Calculated properties

RhAl (CsCl prototype), Σ3 (112)[11̄0] symmetric tilt grain boundary, Cl on Rh site, substitutional at the most open Rh site, one solute per 0.87 nm²; r²SCAN (remark: not checked against measurements); segregation energy relative to a substitutional site in bulk RhAl (negative = favorable segregation) -0.55 eV